Calculated properties

RbCuCl3 in P63/mmc, no. 194 was studied in HSE, where its computed least direct gap equals 1.96 eV.